{"formula": "AlGaO3", "sg": "R32, rhombohedral", "case": "(0001) surface plane, outermost layer Al, subsurface 3 O, from the bulk band edges", "xc": "r2SCAN meta-GGA", "CBM depth below vacuum [eV]": 1.7}
{"formula": "zinc-blende gallium monoarsenide", "case": "Cu_Ga–Sn_Ga", "xc": "HSE06 hybrid DFT", "total magnetisation (charge state 0) [μ_B]": 1, "total magnetisation (charge state -1) [μ_B]": 0}
{"formula": "Lu2Ti2O7 (lutetium dititanate)", "sg": "C2/m, monoclinic", "case": "(111) surface plane, outermost layer O, subsurface O and Lu", "xc": "r2SCAN meta-GGA", "perpendicular relaxation of the outermost oxygen atoms away from the slab's central plane [Å]": -0.07}
{"formula": "MoxW1−xS2 (x = 0.641)", "sg": "R3m, rhombohedral", "case": "random alloy", "xc": "HSE06 hybrid DFT", "calculated electronic band gap [eV]": 1.5}
{"formula": "ScI3 (scandium(III) iodide)", "sg": "R-3, rhombohedral", "case": "Hf_Sc defect, under the most favorable growth conditions for the defect", "xc": "r2SCAN+rVV10 with HSE06 band edges", "remark": "further charges may be stable", "formation energy E_f of the defect with charge +1 for a Fermi level at the top of the valence band [eV]": -1.82, "formation energy E_f of the defect with charge 0 for a Fermi level at the top of the valence band [eV]": 0.40, "formation energy E_f of the defect with charge -1 for a Fermi level at the top of the valence band [eV]": 3.54}
{"formula": "Ta2MgN4", "sg": "Cmcm, orthorhombic", "case": "(001) surface plane, outermost layer a half-occupied layer of MgN, subsurface N, from the bulk band edges", "xc": "HSE06 hybrid DFT", "VBM depth below vacuum [eV]": 6.4}
{"formula": "Mg2SeO3F2", "sg": "Pnma, orthorhombic", "case": "V_F defect, under the most favorable growth conditions for the defect", "xc": "r2SCAN with HSE06 band edges", "remark": "further charges may be stable", "formation energy E_f of the defect with charge +1 for a Fermi level at the top of the valence band [eV]": -1.43, "formation energy E_f of the defect with charge 0 for a Fermi level at the top of the valence band [eV]": 3.54, "formation energy E_f of the defect with charge -1 for a Fermi level at the top of the valence band [eV]": 8.71}
{"formula": "D019 WCo3", "sg": "P63/mmc", "case": "dilute Cr solute", "xc": "r2SCAN meta-GGA", "remark": "it replaces W", "dissolution enthalpy under solute-saturated conditions [eV]": 0.69, "ΔV on adding the solute [Å³ per solute atom]": -2.0, "magnetic moment m of the solute [μ_B]": 2.0}